First-principles data

Compound & Case & Method & WBO(Pd–O, ligand sulfuryl) & Smallest WBI between Pd and a coordinated water molecule & Highest WBI among the Pd–H2O bonds \\
\hline
[Pd(HSO$_4$)(H$_2$O)$_3$]⁺ in aqueous solution & square planar, singlet, ligand bound by 1 sulfuryl O, protonated at sulfuryl O; ligand, in any protonation state: sulfate & ωB97M-V/SMD//B3LYP-D4 with no outer waters & 0.36 & 0.32 & 0.34 \\